DFT results

## free-standing (011) slab of monoclinic (P21/c) Hf0.5Zr0.5O2 with 8 cation layers, Hf and Zr ordered in alternating planes, 1 × (O → 2 Cl) per face per 38 Å² surface cell
r2SCAN+rVV10 results
remark: not checked against measurements
cation Bader charge averaged over cation layer 1 (layer 1 at the face with the higher vacuum level): 2.60 e
cation Bader charge averaged over cation layer 2 (layer 1 at the face with the higher vacuum level): 2.65 e
cation Bader charge averaged over cation layer 3 (layer 1 at the face with the higher vacuum level): 2.66 e
cation Bader charge averaged over cation layer 4 (layer 1 at the face with the higher vacuum level): 2.66 e
cation Bader charge averaged over cation layer 5 (layer 1 at the face with the higher vacuum level): 2.66 e
cation Bader charge averaged over cation layer 6 (layer 1 at the face with the higher vacuum level): 2.66 e

## GaAs (space group F-43m, no. 216), ordered alloy with Mn on 1 of 8 Ga sites, cell formula Ga7MnAs8, SG F-43m, charge 0
DFT (PBEsol) results
average lattice constant a (per host unit cell): 5.654 Å

## single Sr atom on suspended single-layer 1H-MoSe2 with one V_Se in the top face, adatom arriving from the upper side, at its relaxed position, 80-atom periodic layer
HSE06+rVV10 on r2SCAN+rVV10 geometries results
E_HOMO − E_vac (atom side): -4.92 eV
lowest unoccupied level relative to vacuum on the atom side: -3.46 eV

## oxidation of the Si–Ge bond in SiGe (modeled by the cluster SiH(OH)2-GeH3) by H2O2 combined with NH3 in aqueous solution, 3 extra waters included explicitly, relative to the preassociated etchant at 1 M, multistep oxidation path
r2SCAN-D4/SMD//B3LYP-D4 results
remark: this method missed its lab check
reactant-complex free energy at 25 °C, referenced to the free reactants: 9.0 kJ/mol
Gibbs free energy of the first transition state (Si-O bond formation and H transfer) relative to the separated reactants at 25 °C: 33.4 kJ/mol
Gibbs energy of the addition intermediate at 25 °C measured from the isolated reactants: 20.8 kJ/mol
TS2 Gibbs energy relative to the reactant asymptote, Ge-O forming, Si-Ge breaking, O-O breaking, 2 H transfers, 25 °C: 9.0 kJ/mol
G(product complex) − G(separated reactants) at 25 °C: -445.8 kJ/mol

## amorphous oxide of Ga and Zn in the atomic ratio 1:2, Ga atom (neighbours O at 1.83, 1.83, 1.85 and 1.89 Å; nearest metal Zn at 3.02 Å), non-defective cell, melt-quench realization 5
HSE06 ΔSCF on r2SCAN geometries results
remark: not checked against measurements; a learned potential made the glass
Ga 2p core-level binding energy shift relative to the Ga average in the defect-free film: -0.34 eV

## the reaction Si2Cl6* → SiCl2SiCl3* + Cl* on Si-terminated NbSi2(10-12) precovered with 3.9 CH3O per nm², 1.53 nm² cell
r2SCAN+rVV10//rev-vdW-DF2 results
remark: the same calculation in rev-vdW-DF2 missed its lab check on clean surfaces' barriers; the layer rearranges into a higher form than its reference, and a lower one may exist; any barrier to entering the layer is left out
apparent activation energy relative to the gas-phase reactant: -0.08 eV

## amorphous oxide with a metal composition of In:Ga:Zn = 2:1:2, Ga atom (bonded to 4 O; to 5 O without the defect; 2.21 Å from the defect) at an O vacancy (charge 0; the missing O was bonded to 2 In and 2 Ga; nearest metals In at 1.9 Å, Ga at 2.1 Å, Ga at 2.2 Å, In at 2.4 Å and Zn at 2.9 Å)
HSE06 on r2SCAN geometries results
remark: such values missed their lab check; a learned potential made the glass; it may ionize in a larger cell; the sign means little, as η is near 1
gallium-71 quadrupolar coupling C_Q: 16.2 MHz

## aqueous cleavage of the Ge-N bond of Ge(OH)3-NHGeH3 (a cluster model of germanium oxynitride) by water, in neat water with 3 additional explicit waters, associative route
ωB97M-V/SMD//B3LYP-D4 results
remark: this method missed its lab check; the change with temperature is unreliable
Gibbs energy of activation at 80 °C taken as the largest increase from the reactants or any preceding minimum: 64.6 kJ/mol
common logarithm of the transition-state theory (TST) rate per bond per second in pure water at 80 °C: 3.3
Gibbs energy of activation at 160 °C taken as the largest increase from the reactants or any preceding minimum: 80.2 kJ/mol
common logarithm of the transition-state theory (TST) rate per bond per second in pure water at 160 °C: 3.3

## 4H-SiC(0001), with one H on each top Si atom, after replacing 3.1 H per nm² by Cl, reaction H(surface) + HCl(g) → Cl(surface) + H2(g), 0.98 nm² cell
r2SCAN+rVV10 results
remark: this method missed its lab check on metals; on the hexagonally stacked one of this polytype's two terraces
average reaction energy from zero to this coverage: -0.98 eV
average ΔE of reaction over the coverage range from 1.0 per nm² to the present coverage: -0.98 eV

## the reaction CH3CH2OH* → CH3CHOH* + H* on Ir(111) precovered with 2.9 CH2CHCH2 per nm², 1.03 nm² cell
harmonic transition-state theory on optB88-vdW//rev-vdW-DF2 results
remark: the same calculation in rev-vdW-DF2 missed its lab check on clean surfaces' barriers
200 °C forward rate constant, log10(k/s⁻¹): 2.5
300 °C forward rate constant, log10(k/s⁻¹): 4.1
400 °C forward rate constant, log10(k/s⁻¹): 5.3
lg(k_rev/s⁻¹) at 300 °C, site-normalised, unit coverages: 4.4

## wurtzite GaN (space group P6_3mc, no. 186), Nb dopant on a Ga site, charge +1, spin 1/2, about C1 symmetry, nucleus: Ga with 4 N at 1.93 to 1.97 Å, 3.18 Å from the atom with the most spin
hybrid DFT (HSE06) results
remark: the isotropic part lacks core polarization
isotropic hf interaction constant a of ⁶⁹Ga: 106 MHz
dipolar hyperfine coupling T(⁶⁹Ga) (A∥ = A_iso + 2T): 3.61 MHz

## ferroelectric LiTaO3 (space group R3c), Ca on Ta's site
DFT (r2SCAN) results
remark: this charge state isn't settled
Bader charge of the Ca atom in charge state +3: 1.62 e

## bare TiN(100), C atom (in C3H7O; bonded to 3 H and C; one of 2 alike) of the adsorbed product of the step Ti(OiPr)4 → Ti(OiPr)3* + OiPr*, coverage 0.86 per nm²
r2SCAN ΔSCF on r2SCAN+rVV10 geometries results
remark: not checked against measurements; not fully relaxed in its magnetic state; the product may have lower forms; a charge-transfer final state, so the main line may lie higher
core-level C 1s binding-energy shift (relative to C bonded to 3 H and C in gaseous Ti(OiPr)4, after adding the adsorbate-free surface's work function): -1.21 eV
final-state (screening) part of the C 1s shift (relative to C bonded to 3 H and C in gaseous Ti(OiPr)4, after adding the adsorbate-free surface's work function): -1.58 eV

## α-cristobalite SiO2(101) surface with 4.9 single silanol groups per nm², band of the rock of CH3 bonded to C (mixed with the O-C stretch of CH2 bonded to C and O; C-C stretch of CH3 bonded to C; the 2nd highest in wavenumber of 3 such; one mode per cell) at the reacting site after the step O-H* + Hf(OEt)4 → O-Hf(OEt)3* + EtOH, 1.6 nm² supercell
r2SCAN+rVV10 results
remark: not checked against measurements; the product may have lower forms
infrared intensity I_⊥ (per cell, field perpendicular to the surface plane): 14 km/mol

## C-type Y2O3, Zr dopant on an Y site next to the H interstitial, charge -1, spin 1/2, on the Y site with 6 O at a mean 2.28 Å, about C1 symmetry, nucleus: O with 1 Zr at 2.17 Å and 3 Y at 2.25 to 2.32 Å, 2.17 Å from the atom with the most spin
PBEsol on HSE06 geometries results
¹⁷O isotropic hyperfine coupling constant: -6.45 MHz
¹⁷O dipolar hyperfine coupling T (A∥ = a_iso + 2T): -2.69 MHz
¹⁷O quadrupole coupling constant: -0.70 MHz
integrated spin magnetization in the atom's Voronoi volume: 0.051 electrons

## surface reaction HCHO* → HCO* + H* over Rh(111) at a Me-amd coverage of 2.5 per nm², 1.57 nm² cell, Me-amd: N,N'-dimethylacetamidinate
RPBE//rev-vdW-DF2 results
remark: not checked against measurements
surface reaction energy ΔE, each adsorbate in its own cell: -0.55 eV

## Cr at the coincidence interface of Cu(111) with bcc Ta(110), one solute atom per 0.78 nm², matched at 14:10 surface cells, rotated by 10.2°, Ta strained by 3.1% and -2.7%
DFT (r2SCAN) results
remark: not checked against measurements; an idealized interface, with no sites tried inside the Ta
minimum segregation energy over all sites, relative to a substitutional site in bulk Cu (negative if bound): -0.24 eV

## 4H-SiC with SiO2 films on its polar faces, Si atom (bonded to 4 C at 1.91 to 2.01 Å; 2.8 Å from the defect's centre; 1.1 Å into the 4H-SiC from the interface at the C face (000-1) of 4H-SiC) at an O vacancy (charge 0; 0.7 Å into the amorphous SiO2 from the interface at the C face (000-1) of 4H-SiC) in a stack
HSE06 ΔSCF results
remark: atoms' shifts narrowly missed their lab check; one small model of the interface; the frozen core made Si's shifts 12% too large in test molecules
ΔBE(Si 2p) vs. the interior average of defect-free 4H-SiC: 0.73 eV

## aqueous half-reaction [Co(C10H12N2O8)]⁻ + H2O + e⁻ ⇌ [Co(C10H12N2O8)(H2O)]²⁻, ligand, in any protonation state: ethylenediaminetetraacetate
PBE0-D3(BJ)/SMD//B3LYP-D4 with no outer waters and a literature proton hydration energy results
remark: the same calculation in ωB97M-V/SMD missed its lab check; the method's mean absolute error on like measurements is 0.38 V
standard reduction potential vs. SHE: 0.24 V

## zircon-type ZrSiO4, F dopant on an O site next to a N dopant on an O site, charge +1, spin 1/2, about Cs symmetry, nucleus: O with 1 Si at 1.63 Å and 2 Zr at 2.12 to 2.30 Å, 2.78 Å from the atom with the most spin, mean of 2 alike
r2SCAN on HSE06 geometries results
¹⁷O quadrupole coupling constant: -2.49 MHz
integrated spin magnetization in the atom's Voronoi volume: 0.029 electrons

## Cu on Si's site near the interface of pseudomorphic Si0.75Ge0.25 on Si(001), Δz = 2.0 Å into Si from interface 1, site with coordination 4 (all Si)
hybrid DFT (HSE06) results
remark: one site in one model
-1/-2 trap level above the silicon valence band edge: 0.95 eV
trap level depth E_c − E_t for the -1/-2 transition, relative to E_c of silicon: 0.18 eV

## wurtzite ZnO, Cu dopant on a Zn site next to a Li dopant on a Zn site, charge 0, spin 1, about Cs symmetry, nucleus: Cu with 4 O at 1.85 to 1.92 Å, part of the defect and with the most spin
DD-PBE0 on HSE06 geometries results
remark: not checked against measurements
C_Q(⁶³Cu): 57.1 MHz

## Se vacancy with added N near the interface of amorphous Al2O3 on monolayer WSe2, at a depth of 1.6 Å in single-layer WSe2 from interface 1
HISS results
remark: one site in one model; includes a wider rearrangement of the stack; not checked against measurements
reaction energy for passivation exchanging atoms with gas-phase N2, Fermi level at mid-gap of monolayer WSe2, exothermic negative: -1.94 eV
passivation reaction energy (negative if exothermic) from NH3, releasing 3/2 H2 (Fermi level at mid-gap of monolayer WSe2): -0.71 eV

## Mg_5 on 2D hexagonal BN (monolayer), unreacted with the surface
DFT (PBEsol) results
remark: the same calculation in r2SCAN+rVV10 missed its lab check; a larger cell may hold a lower, longer shape
ΔE(upright or heaped − flat-lying): -0.67 eV

## outward hopping of F atoms at the CoAl(110) surface with Al/Co termination, subsurface (up to 2.15 Å deep) → surface, most stable site of each, for the weakest-bound F at 4.4 atoms/nm² (3/cell), others still adsorbed
r2SCAN+rVV10 on rescaled rev-vdW-DF2 geometries results
remark: not checked against measurements; the slab may have a lower magnetic state
overall energy barrier without zero-point correction: 0.13 eV

## cleavage by HF with HCl of the Si–O bond of Si(NH2)3–OSiH3, a silicon oxynitride cluster, in aqueous medium, associative reaction path, 1 M etchant as a preformed complex, 3 added explicit waters
PBE0-D3(BJ)/SMD//B3LYP-D4 results
remark: this method missed its lab check; the change with temperature is unreliable; probably overstates the barrier, as another protonated group would leave first
per-bond log10 TST rate (rate in s⁻¹) for 1 M preassociated etchant at T = 80 °C: -1.9

## Ru (space group P6_3/mmc, no. 194), Ni-O pair (Ni on Ru's site and interstitial O), supercell: 96 sites, separation: 1.75 Å, shared host neighbors: none, Ru neighbors of O: 3
PBEsol on rescaled r2SCAN geometries results
remark: not checked against measurements
binding energy (positive for attraction): 0.731 eV

## diffusion of the F interstitial or interstitialcy along the (10-12) twin boundary in WC-type TaN
DFT (PBEsol) results
remark: not checked against measurements
E_seg relative to the same defect in bulk TaN (negative = bound): -3.42 eV

## VSi2 (space group P6222), P trapped at a vacancy of V, P next to 8 Si and 4 V, one Si atom moved from its own site to a site of V, including the vacancy's formation, P taken from P2 gas, removed V referred to the pure element
DFT (r2SCAN) results
remark: not checked against measurements
heat of solution without zero-point correction: 3.45 eV
E_sol (with ZPE): 3.49 eV

## rhombohedral Bi2Se3 (space group R-3m), Cu on Bi's site, with the pure elements as reservoirs
hybrid DFT (HSE06) results
remark: not checked against measurements
formation energy for E_F in the middle of the band gap: 1.03 eV
energetically most favorable charge state, Fermi level halfway between VBM and CBM: -2 e
formation energy (charge -2, Fermi level at VBM): 1.87 eV

## In2O3 (Ia-3) with Zr on 1.56% of the In sites (4.8×10²⁰ cm⁻³), periodic array of neutral dopants, site beside 6 O, at the undoped r2SCAN lattice, site symmetry 2, no spin-orbit coupling
TASK on r2SCAN geometries results
remark: not checked against measurements; another form is close in energy, and other methods may prefer it
rigid-band E_F − E_CBM of the pure host at equal electron concentration: 0.758 eV
density of states at the Fermi energy for a rigid-band model of the pristine host with equal electron density: 1.1e+21 per eV per cm³

## wurtzite AlN (space group P6_3mc, no. 186), Ta dopant on an Al site, q = +1, spin S = 1/2
hybrid DFT (HSE06) results
remark: from a small supercell, whose images affect the defect strongly
nearest-neighbor Ta–N distance (2 N atoms): 1.96 Å
interatomic distance r(Ta–N) to the 3rd closest N atom: 2.02 Å
Ta–N distance (4th nearest N atom): 2.08 Å